With GGA-PBEsol, we obtain for BaIrPtO6 (P312) (+0.5% biaxial strain in the (0001) plane) (remark: doubtful) an E_strain of 0.492 meV atom⁻¹ and an average of the two in-plane principal stresses (tension taken as positive) of 1.177 GPa.

With r²SCAN+D4, we obtain for C4H9PO4S (No. 7) an E_f of -0.50 eV/atom.

Calculations on the cadmium tin copper sulfide Cd2SnCuS4 (No. 44) with rev-vdW-DF2 yield a volume per atom of 21.3 Å³/atom.

With AM05, we obtain for AgAuZnSiTe4 (I-4) a B0 of 51 GPa.